Relaxed structures from a DFT study of an ordered monolayer of the silanetriol C10H7F17O3Si (O-H* + R-Si(OH)3 → O-Si(OH)2R* + H2O, R = 1H,1H,2H,2H-perfluorodecyl) on hydroxylated rutile SnO2(110), with 4.7 terminal OH and 4.7 bridging OH per nm²

They can include metastable forms, forms that only their symmetry keeps from distorting, and reference structures, such as a clean host or a free molecule. Many lattices were held, and may come from another functional. Learned potentials proposed many of the starting structures, and made any amorphous part.

A slab (20 C, 34 F, 22 H, 58 O, 2 Si and 24 Sn atoms), relaxed in rev-vdW-DF2 with the first 45 atoms held:
160
Lattice="7.8635 5.4987 0 -3.8451 5.4987 0 0 0 48" pbc="T T F"
H -3.019 5.641 1
H -0.397 7.474 1
H 2.224 9.307 1
O -0.925 6.793 1.441
O 1.696 8.625 1.441
O 4.318 10.458 1.441
H 0.099 5.422 1.69
H 2.72 7.255 1.69
H 5.341 9.088 1.69
O 0.629 4.676 2.104
O 3.25 6.509 2.104
O 5.871 8.342 2.104
O 0.581 1.953 3.237
O 3.203 3.786 3.237
O 5.824 5.619 3.237
Sn -1.187 7.276 3.388
Sn 1.434 9.109 3.388
Sn 4.056 10.941 3.388
Sn -0.587 3.626 3.462
Sn 2.034 5.459 3.462
Sn 4.655 7.292 3.462
O -1.748 5.299 3.634
O 0.873 7.132 3.634
O 3.495 8.965 3.634
O 0.795 4.442 4.742
O 3.417 6.274 4.742
O 6.038 8.107 4.742
O -0.051 0.072 5.446
O 2.571 1.905 5.446
O 5.192 3.737 5.446
O -1.353 4.724 6.709
Sn -2.531 6.41 6.744
O 1.268 6.557 6.709
Sn 0.09 8.243 6.744
O 3.89 8.39 6.709
Sn 2.711 10.076 6.744
Sn -1.915 2.737 6.799
Sn 0.706 4.57 6.799
Sn 3.328 6.403 6.799
O 0.138 2.592 6.854
O 2.76 4.425 6.854
O 5.381 6.258 6.854
O -3.81 5.448 8.051
O -1.189 7.281 8.051
O 1.433 9.114 8.051
O -1.965 2.818 8.876
O 0.652 4.647 8.876
O 3.276 6.479 8.874
Sn -0.007 0.017 10.126
Sn 2.61 1.85 10.132
O 0.558 1.995 10.066
Sn 5.225 3.683 10.122
O 3.172 3.829 10.058
O 5.803 5.662 10.078
Sn -0.612 3.679 10.21
O -1.797 5.364 10.247
Sn 1.996 5.509 10.206
O 0.82 7.197 10.228
Sn 4.626 7.346 10.2
O 3.441 9.032 10.241
O -1.862 2.683 11.522
O 0.743 4.52 11.543
O 3.369 6.341 11.509
O -0.082 0.145 12.221
O 2.518 1.979 12.223
O 5.115 3.795 12.204
O 1.231 6.623 13.341
O 3.863 8.468 13.301
O -1.4 4.786 13.435
Sn 1.277 0.968 13.526
Sn 3.893 2.791 13.536
Sn 6.512 4.61 13.472
Sn -1.958 2.803 13.61
Sn 3.287 6.482 13.588
Sn 0.667 4.654 13.661
O 5.349 6.276 13.678
O 0.122 2.654 13.768
O 2.739 4.477 13.789
O -1.184 7.261 14.909
O 1.482 9.057 14.89
O 4.002 10.925 14.881
H 2.039 8.307 15.309
H -0.671 6.496 15.352
O 3.186 7.088 15.546
O 0.366 5.199 15.613
O 5.698 8.368 15.647
H 4.845 7.885 15.837
H 3.051 6.304 16.156
H -0.963 2.178 16.371
Si 0.04 0.149 16.561
O -0.141 1.749 16.802
H -2.003 4.385 16.769
H 5.599 4.813 17.043
O 2.586 4.896 16.979
O -2.3 5.278 17.076
Si 0.926 5.105 17.162
C 6.593 4.715 17.509
H -0.107 7.342 17.492
H 2.979 9.135 17.526
H 0.278 3 17.737
H 3.062 4.639 17.793
O 0.285 3.933 18.082
C 0.549 6.692 18.097
F 5.107 7.033 18.255
H 1.484 7.253 18.277
C 6.6 5.272 18.96
H -1.057 5.778 19.244
H 7.504 5.865 19.181
C 5.396 6.135 19.268
F 2.587 2.958 19.396
F 4.261 5.334 19.371
C -0.141 6.36 19.432
H 2.74 9.955 19.698
H 0.503 5.744 20.079
C -0.525 7.597 20.2
F -1.712 2.659 20.261
F 3.305 7.726 20.51
C 5.562 6.971 20.594
F 0.593 8.301 20.619
F 1.247 1.309 21.041
F 6.407 6.294 21.431
C 4.238 7.219 21.385
C 2.461 1.798 21.463
F 1.889 4.11 21.66
F 3.814 6.011 21.848
F -0.754 6.318 22.186
F 4.854 9.388 22.199
C 2.202 3.013 22.412
C 4.345 8.189 22.611
F 2.314 9.422 22.595
F -0.143 3.037 22.797
F 3.353 3.266 23.103
C 2.966 8.477 23.328
C 1.036 2.796 23.441
F 2.208 7.346 23.354
F 5.206 7.623 23.505
F 1.049 1.504 23.878
F 1.515 4.985 24.255
C 1.13 3.749 24.685
F -1.048 4.707 24.744
F 5.076 4.96 24.766
C 3.131 8.994 24.802
F 4.002 10.046 24.783
F 2.073 3.261 25.541
C -0.217 3.902 25.468
C 5.649 3.956 25.491
F 0.956 8.387 25.542
F -0.793 2.671 25.603
F 3.654 7.987 25.564
F 0.828 5.571 26.836
C -0.046 4.522 26.897
F -1.825 6.146 26.886
C 5.804 4.489 26.955
F 6.621 5.565 26.999
F 4.579 4.859 27.397
F -2.326 4.091 27.499
C -1.373 5.052 27.533
F 0.458 3.572 27.735
F 2.443 9.032 27.776
F -1.136 5.383 28.822

A slab (20 C, 34 F, 22 H, 58 O, 2 Si and 24 Sn atoms), relaxed in rev-vdW-DF2 with the first 45 atoms held:
160
Lattice="7.8635 5.4987 0 -3.8451 5.4987 0 0 0 48" pbc="T T F"
H -3.019 5.641 1
H -0.397 7.474 1
H 2.224 9.307 1
O -0.925 6.793 1.441
O 1.696 8.625 1.441
O 4.318 10.458 1.441
H 0.099 5.422 1.69
H 2.72 7.255 1.69
H 5.341 9.088 1.69
O 0.629 4.676 2.104
O 3.25 6.509 2.104
O 5.871 8.342 2.104
O 0.581 1.953 3.237
O 3.203 3.786 3.237
O 5.824 5.619 3.237
Sn -1.187 7.276 3.388
Sn 1.434 9.109 3.388
Sn 4.056 10.941 3.388
Sn -0.587 3.626 3.462
Sn 2.034 5.459 3.462
Sn 4.655 7.292 3.462
O -1.748 5.299 3.634
O 0.873 7.132 3.634
O 3.495 8.965 3.634
O 0.795 4.442 4.742
O 3.417 6.274 4.742
O 6.038 8.107 4.742
O -0.051 0.072 5.446
O 2.571 1.905 5.446
O 5.192 3.737 5.446
O -1.353 4.724 6.709
Sn -2.531 6.41 6.744
O 1.268 6.557 6.709
Sn 0.09 8.243 6.744
O 3.89 8.39 6.709
Sn 2.711 10.076 6.744
Sn -1.915 2.737 6.799
Sn 0.706 4.57 6.799
Sn 3.328 6.403 6.799
O 0.138 2.592 6.854
O 2.76 4.425 6.854
O 5.381 6.258 6.854
O -3.81 5.448 8.051
O -1.189 7.281 8.051
O 1.433 9.114 8.051
O -1.963 2.818 8.877
O 0.652 4.646 8.878
O 3.274 6.478 8.875
Sn -0.006 0.016 10.129
Sn 2.608 1.849 10.129
O 0.558 1.995 10.065
Sn 5.226 3.684 10.117
O 3.171 3.827 10.064
O 5.803 5.663 10.078
Sn -0.612 3.679 10.214
O -1.796 5.364 10.243
Sn 1.993 5.508 10.206
O 0.819 7.198 10.235
Sn 4.626 7.347 10.199
O 3.441 9.031 10.242
O -1.864 2.686 11.525
O 3.369 6.338 11.508
O 0.744 4.52 11.55
O -0.079 0.149 12.222
O 2.511 1.971 12.224
O 5.118 3.802 12.198
O 1.235 6.619 13.337
O 3.857 8.472 13.298
O -1.407 4.794 13.441
Sn 1.27 0.973 13.544
Sn 3.899 2.784 13.505
Sn 6.513 4.616 13.474
Sn -1.962 2.807 13.614
Sn 3.29 6.482 13.581
Sn 0.658 4.66 13.674
O 5.347 6.278 13.661
O 0.12 2.66 13.764
O 2.741 4.469 13.82
O -1.169 7.285 14.922
O 1.466 9.055 14.886
O 3.981 10.946 14.882
H 2.028 8.311 15.304
H -0.669 6.515 15.377
O 3.2 7.083 15.536
O 0.35 5.181 15.629
O 5.703 8.362 15.646
H 4.852 7.879 15.845
H 3.095 6.287 16.135
H 2.906 4.037 16.317
H -0.942 2.187 16.394
Si 0.035 0.16 16.574
H -2.011 4.374 16.704
O -0.114 1.766 16.813
O 2.684 4.789 16.899
O -2.292 5.27 17.02
H 5.6 4.798 17.095
Si 1.04 5.083 17.145
C 6.612 4.7 17.518
H 1.311 7.545 17.497
H 3.021 9.125 17.498
H 0.247 3.046 17.797
O 0.348 3.981 18.11
C 0.993 6.683 18.105
H 2.987 2.348 18.343
F 5.216 7.029 18.317
H -1.044 6.135 18.754
C -0.351 6.985 18.808
H 1.793 6.545 18.857
C 6.652 5.205 18.986
H 7.583 5.746 19.223
C 5.479 6.103 19.326
F 4.329 5.352 19.435
H 2.758 9.862 19.691
F -1.522 2.589 20.319
C -0.162 7.3 20.275
F 1.329 1.563 20.538
F 2.18 3.614 20.534
F 0.815 8.261 20.457
F 3.464 7.708 20.588
C 5.711 6.923 20.651
C 2.388 2.333 20.961
F 0.256 6.171 20.959
F 6.543 6.204 21.468
C 4.408 7.218 21.46
F 3.979 6.032 21.97
F 4.915 9.46 22.081
C 2.407 2.309 22.529
F 0.225 3.274 22.535
C 4.559 8.257 22.622
F 2.413 9.281 22.759
F -1.771 6.55 22.948
F 3.669 2.6 22.96
F 1.939 4.585 23.059
C 1.421 3.331 23.19
F 5.553 7.826 23.452
C 3.258 8.488 23.48
F 2.636 7.303 23.73
C 1.173 3.054 24.717
F -0.34 4.902 24.739
F 4.516 10.13 24.689
F 0.273 2.034 24.835
F 5.856 5.488 24.831
C 3.558 9.173 24.862
F 2.349 2.675 25.296
F 1.244 8.992 25.439
C 0.624 4.3 25.494
C 6.152 4.347 25.515
F 1.649 5.184 25.687
F 4.031 8.22 25.72
F -1.222 3.39 26.705
C 0.008 3.946 26.891
C 6.337 4.737 27.019
F 7.478 5.443 27.193
F -0.795 6.185 27.198
F 5.289 5.503 27.399
F 0.81 3.042 27.53
C -0.166 5.176 27.84
F 2.53 9.138 27.804
F 1.028 5.615 28.291
F -0.915 4.806 28.905

A slab (20 C, 34 F, 22 H, 58 O, 2 Si and 24 Sn atoms), relaxed in rev-vdW-DF2 with the first 45 atoms held:
160
Lattice="7.8635 5.4987 0 -3.8451 5.4987 0 0 0 48" pbc="T T F"
H -3.019 5.641 1
H -0.397 7.474 1
H 2.224 9.307 1
O -0.925 6.793 1.441
O 1.696 8.625 1.441
O 4.318 10.458 1.441
H 0.099 5.422 1.69
H 2.72 7.255 1.69
H 5.341 9.088 1.69
O 0.629 4.676 2.104
O 3.25 6.509 2.104
O 5.871 8.342 2.104
O 0.581 1.953 3.237
O 3.203 3.786 3.237
O 5.824 5.619 3.237
Sn -1.187 7.276 3.388
Sn 1.434 9.109 3.388
Sn 4.056 10.941 3.388
Sn -0.587 3.626 3.462
Sn 2.034 5.459 3.462
Sn 4.655 7.292 3.462
O -1.748 5.299 3.634
O 0.873 7.132 3.634
O 3.495 8.965 3.634
O 0.795 4.442 4.742
O 3.417 6.274 4.742
O 6.038 8.107 4.742
O -0.051 0.072 5.446
O 2.571 1.905 5.446
O 5.192 3.737 5.446
O -1.353 4.724 6.709
Sn -2.531 6.41 6.744
O 1.268 6.557 6.709
Sn 0.09 8.243 6.744
O 3.89 8.39 6.709
Sn 2.711 10.076 6.744
Sn -1.915 2.737 6.799
Sn 0.706 4.57 6.799
Sn 3.328 6.403 6.799
O 0.138 2.592 6.854
O 2.76 4.425 6.854
O 5.381 6.258 6.854
O -3.81 5.448 8.051
O -1.189 7.281 8.051
O 1.433 9.114 8.051
O -1.952 2.809 8.875
O 0.658 4.637 8.879
O 3.281 6.465 8.873
Sn -0.005 0.015 10.133
Sn 2.613 1.838 10.132
O 0.562 1.99 10.073
Sn 5.233 3.676 10.116
O 3.176 3.821 10.091
O 5.803 5.66 10.101
Sn -0.607 3.674 10.219
O -1.796 5.354 10.233
Sn 1.996 5.501 10.208
O 0.822 7.191 10.221
Sn 4.63 7.349 10.191
O 3.447 9.032 10.216
O -1.869 2.692 11.524
O 3.352 6.373 11.498
O 0.735 4.529 11.557
O -0.063 0.128 12.237
O 2.528 1.917 12.223
O 5.161 3.752 12.196
O 3.877 8.497 13.284
O 1.211 6.606 13.411
Sn 3.889 2.78 13.49
Sn 6.506 4.62 13.478
O -1.378 4.78 13.537
Sn 1.284 0.943 13.565
Sn -1.946 2.789 13.618
Sn 3.274 6.519 13.562
O 0.113 2.616 13.716
O 2.788 4.501 13.696
Sn 0.69 4.622 13.693
O 5.331 6.274 13.663
O -1.186 7.308 14.872
O 1.424 9.082 14.902
O 3.959 10.925 14.928
H 2.001 8.326 15.311
O 3.17 7.221 15.495
O 0.719 4.745 15.696
O 5.749 8.316 15.664
H 2.413 2.159 15.813
H 4.846 7.922 15.83
H 3.911 4.388 16.12
H 3.191 6.427 16.11
H -1.033 2.034 16.548
H -1.888 4.434 16.587
Si -3.82 5.485 16.626
O 3.315 4.93 16.682
Si 1.731 4.454 16.944
O -2.248 5.253 17.015
O -0.314 1.532 17.069
O 1.925 2.821 17.168
H 5.718 4.428 17.213
H 1.06 2.314 17.279
H 3.198 8.769 17.342
C 2.916 9.814 17.538
H 0.789 6.431 17.948
C 1.217 5.513 18.393
F 5.204 6.321 18.823
H 2.152 5.805 18.901
H -0.703 4.604 18.979
C 3.026 10.111 19.057
H 3.863 10.784 19.306
C 0.236 4.957 19.436
F 4.561 4.329 19.557
C 5.6 5.239 19.596
H 3.193 9.184 19.626
F -0.816 7.066 19.747
H 0.684 4.124 20.001
C -0.13 6.066 20.41
F 1.017 6.643 20.935
F 6.616 6.83 21.015
F 3.757 7.022 21.013
C 5.774 5.748 21.061
F -2.279 5.39 21.185
C -1.001 5.636 21.629
F 6.381 4.751 21.778
C 4.46 6.154 21.809
F 3.718 5.028 21.994
F -0.5 4.47 22.141
F 2.751 2.453 22.246
C -1.044 6.699 22.786
F 5.244 8.09 22.93
F 0.485 1.602 23.186
C 4.704 6.863 23.19
F 2.61 7.953 23.422
F 0.107 6.572 23.51
C -2.253 6.556 23.772
F 5.595 6.124 23.915
F -2.481 5.232 24.005
C 3.424 7.07 24.072
F 2.768 5.885 24.221
F 2.467 2.966 24.924
C 1.841 1.773 25.15
F -0.125 3.104 25.383
C 3.74 7.609 25.523
F 4.76 8.514 25.476
F 2.249 9.472 25.567
F -0.268 0.944 25.894
F -1.193 6.475 25.906
C 0.529 2.053 25.959
F 1.428 7.473 26.094
C 2.512 8.297 26.205
F 4.135 6.551 26.29
C 0.778 2.383 27.469
F 1.794 3.291 27.573
C 2.693 8.634 27.72
F -0.774 4.204 27.764
F 3.782 9.414 27.91
F 1.135 1.24 28.12
F 5.444 3.811 28.141
F 6.329 7.658 28.06
C -0.464 2.972 28.216
F 2.819 7.514 28.463
F -0.175 3.058 29.535

A slab (10 C, 17 F, 13 H, 38 O, 1 Si and 16 Sn atoms), relaxed in rev-vdW-DF2 with the first 30 atoms held:
95
Lattice="5.2423 3.6658 0 -3.8451 5.4987 0 0 0 48" pbc="T T F"
H -3.019 5.641 1
H -0.397 7.474 1
O -0.925 6.793 1.441
O 1.696 8.625 1.441
H 0.099 5.422 1.69
H 2.72 7.255 1.69
O 0.629 4.676 2.104
O 3.25 6.509 2.104
O 0.581 1.953 3.237
O 3.203 3.786 3.237
Sn -1.187 7.276 3.388
Sn 1.435 9.109 3.388
Sn -0.587 3.626 3.462
Sn 2.034 5.459 3.462
O -1.748 5.299 3.634
O 0.874 7.132 3.634
O 0.795 4.442 4.742
O 3.417 6.274 4.742
O -0.051 0.072 5.446
O 2.571 1.905 5.446
O -1.353 4.724 6.709
Sn -2.531 6.41 6.744
O 1.268 6.557 6.709
Sn 0.09 8.243 6.744
Sn -1.915 2.737 6.799
Sn 0.706 4.57 6.799
O 0.138 2.592 6.854
O 2.76 4.425 6.854
O -3.81 5.448 8.051
O -1.189 7.281 8.051
O 0.682 4.612 8.876
O 3.295 6.447 8.876
Sn 2.62 1.835 10.127
O 0.561 1.981 10.13
O 3.189 3.819 10.127
Sn 1.4 9.159 10.125
Sn -0.612 3.67 10.201
O -1.789 5.354 10.187
Sn 2.008 5.5 10.214
O 0.828 7.182 10.187
O -1.912 2.748 11.525
O 0.705 4.562 11.533
O 2.6 1.859 12.215
O 1.398 9.158 12.22
Sn 1.305 0.914 13.495
O 2.789 4.415 13.51
O 1.246 6.574 13.52
Sn 0.09 8.239 13.521
O 0.134 2.581 13.6
Sn 0.718 4.57 13.641
O -1.358 4.748 13.582
Sn 3.314 6.421 13.619
O 2.597 1.853 14.886
O 5.223 3.666 14.914
H -1.053 6.718 15.634
O 0.879 4.733 15.656
O 3.196 6.46 15.668
H 2.427 5.869 15.897
H 0.871 3.848 16.091
H -0.712 2.296 16.433
H -1.738 4.535 16.444
Si 0.291 0.316 16.565
O -1.948 5.464 16.715
O 0.168 1.931 16.776
H 0.751 6.395 17.274
H 3.367 3.086 17.36
C 0.565 8.546 17.724
C 0.966 7.107 18.089
H 2.042 7.039 18.322
H 4.43 3.673 18.638
F -0.154 4.346 18.76
F -1.143 6.792 19.148
C 0.213 6.634 19.32
F 1.827 4.908 19.59
C 0.477 5.14 19.686
F 0.572 7.397 20.42
F 0.941 2.566 20.619
F -1.27 2.714 20.772
C 0.003 4.709 21.115
C -0.085 3.15 21.3
F -1.233 5.238 21.354
F -0.057 0.445 21.968
F 0.881 5.211 22.029
C 0 2.691 22.796
C -0.465 1.208 23.024
F 3.415 4.849 23.081
F 1.297 2.809 23.205
F -0.783 3.513 23.554
F 0.686 7.559 23.734
F -2.423 5.784 24.156
C 0.103 0.572 24.336
C 0.785 8.415 24.775
F 3.396 3.171 25.258
F -0.022 1.471 25.358
F 1.515 7.829 25.752

A slab (10 C, 17 F, 13 H, 38 O, 1 Si and 16 Sn atoms), relaxed in rev-vdW-DF2 with the first 30 atoms held:
95
Lattice="-6.4663 3.6658 0 -5.2423 -3.6658 0 0 0 48" pbc="T T F"
H -10.882 0.142 1
H -8.261 1.975 1
O -8.788 1.294 1.441
O -6.167 3.127 1.441
H -7.765 -0.077 1.69
H -5.144 1.756 1.69
O -7.235 -0.822 2.104
O -4.614 1.011 2.104
O -4.661 -1.713 3.237
O -2.04 0.12 3.237
Sn -9.05 1.777 3.388
Sn -6.429 3.61 3.388
Sn -5.829 -0.04 3.462
Sn -3.208 1.793 3.462
O -9.611 -0.2 3.634
O -6.99 1.633 3.634
O -7.068 -1.057 4.742
O -4.447 0.776 4.742
O -5.293 -3.594 5.446
O -2.672 -1.761 5.446
O -9.216 -0.775 6.709
Sn -10.395 0.911 6.744
O -6.595 1.058 6.709
Sn -7.773 2.744 6.744
Sn -7.157 -0.928 6.799
Sn -4.536 0.904 6.799
O -5.104 -1.074 6.854
O -2.483 0.759 6.854
O -9.052 1.782 8.051
O -6.431 3.615 8.051
O -7.185 -0.883 8.874
O -4.567 0.947 8.878
O -4.679 -1.68 10.125
Sn -11.707 0 10.127
O -2.057 0.15 10.136
Sn -9.088 1.831 10.125
Sn -8.474 -1.827 10.201
O -9.655 -0.146 10.183
Sn -5.859 0.001 10.214
O -7.034 1.687 10.192
O -7.163 -0.93 11.534
O -4.532 0.915 11.524
O -5.245 -3.654 12.216
O -2.643 -1.826 12.217
O -5.094 -1.092 13.517
Sn -1.323 -0.914 13.487
Sn -10.396 0.909 13.53
O -6.624 1.081 13.527
O -9.22 -0.749 13.597
O -2.475 0.766 13.59
Sn -4.544 0.916 13.607
Sn -7.154 -0.913 13.656
O -2.654 -1.799 14.903
O -0.027 0.005 14.888
O -4.642 0.94 15.635
H -6.253 3.028 15.609
O -6.979 -0.757 15.696
H -5.344 0.284 15.878
H -7.042 -1.636 16.141
H -3.337 0.521 16.404
H -7.133 0.794 16.521
Si -2.388 -1.478 16.567
O -2.46 0.143 16.764
O -7.284 1.749 16.775
H -9.918 -0.904 17.232
H -4.611 -2.356 17.257
C -3.583 -2.401 17.658
C -9.666 -0.183 18.027
H -8.585 -0.276 18.223
H -3.595 -1.787 18.578
F -5.481 0.758 18.781
F -6.489 3.298 19.209
C -10.375 -0.597 19.306
F -3.556 1.355 19.713
C -4.906 1.584 19.722
F -9.906 0.173 20.359
F -6.611 -0.883 20.784
F -4.392 -0.932 20.816
C -5.469 1.185 21.129
F -6.746 1.647 21.254
C -5.497 -0.365 21.382
F -4.688 1.769 22.084
F -5.571 -3.028 22.225
C -5.511 -0.738 22.908
F -7.394 -2.174 23.156
C -6.03 -2.188 23.196
F -4.235 -0.628 23.38
F -6.312 0.142 23.575
F -7.84 2.472 24.122
F -10.747 0.491 24.482
C -5.571 -2.75 24.585
C -1.19 -0.283 25.104
F -5.638 -1.758 25.524
F -2.393 0.144 25.543
F -7.011 2.789 26.133

A slab (10 C, 17 F, 13 H, 38 O, 1 Si and 16 Sn atoms), relaxed in rev-vdW-DF2 with the first 30 atoms held:
95
Lattice="5.2423 3.6658 0 -3.8451 5.4987 0 0 0 48" pbc="T T F"
H -3.019 5.641 1
H -0.397 7.474 1
O -0.925 6.793 1.441
O 1.696 8.625 1.441
H 0.099 5.422 1.69
H 2.72 7.255 1.69
O 0.629 4.676 2.104
O 3.25 6.509 2.104
O 0.581 1.953 3.237
O 3.203 3.786 3.237
Sn -1.187 7.276 3.388
Sn 1.435 9.109 3.388
Sn -0.587 3.626 3.462
Sn 2.034 5.459 3.462
O -1.748 5.299 3.634
O 0.874 7.132 3.634
O 0.795 4.442 4.742
O 3.417 6.274 4.742
O -0.051 0.072 5.446
O 2.571 1.905 5.446
O -1.353 4.724 6.709
Sn -2.531 6.41 6.744
O 1.268 6.557 6.709
Sn 0.09 8.243 6.744
Sn -1.915 2.737 6.799
Sn 0.706 4.57 6.799
O 0.138 2.592 6.854
O 2.76 4.425 6.854
O -3.81 5.448 8.051
O -1.189 7.281 8.051
O 0.69 4.602 8.876
O 3.308 6.428 8.875
O 0.573 1.974 10.147
Sn -3.836 5.487 10.127
Sn -1.213 7.317 10.128
Sn -0.606 3.659 10.198
O 3.192 3.807 10.153
O -1.785 5.341 10.163
Sn 2.016 5.493 10.214
O 0.84 7.176 10.167
O -1.911 2.753 11.528
O 0.695 4.575 11.527
O -3.823 5.471 12.22
O -1.197 7.284 12.216
O 0.161 2.562 13.549
O 2.786 4.396 13.47
Sn -2.52 6.385 13.505
Sn 0.098 8.233 13.517
Sn -1.901 2.719 13.63
Sn 0.722 4.566 13.624
O -1.347 4.717 13.644
O 1.269 6.574 13.552
O -1.21 7.307 14.892
O 1.4 9.138 14.915
H 2.103 2.274 15.595
O 1.03 4.552 15.626
O 3.351 6.234 15.679
H 2.568 5.662 15.907
H 0.207 4.713 16.134
H -2.001 3.968 16.481
H -0.167 2.288 16.555
Si -3.49 5.638 16.583
O 0.637 1.757 16.785
O -2.054 4.916 16.834
H 0.317 6.634 17.032
H 3.243 3.692 17.197
C 4.161 3.26 17.638
C 0.067 7.259 17.902
H -1.003 7.1 18.103
F 0.531 4.461 18.393
H 4.28 3.795 18.597
F 2.182 6.628 18.873
C 0.816 6.708 19.102
C 0.339 5.272 19.488
F -1.002 5.328 19.753
F 0.638 7.528 20.196
F -0.371 2.69 20.284
F 2.248 4.06 20.265
C 1.053 4.573 20.699
C 0.194 3.405 21.305
F 1.65 1.525 21.39
F 1.301 5.477 21.686
F -0.794 3.96 22.062
C 1.001 2.407 22.204
F 4.154 4.958 22.574
F -3.268 4.825 22.725
F 1.924 3.098 22.932
C 0.086 1.603 23.198
C -3.111 5.767 23.696
F -1.777 5.968 23.925
F -0.187 2.396 24.276
F 4.015 3.292 24.917
C 1.517 8.855 25.012
F 2.001 7.607 25.204
F 0.452 0.448 26.079
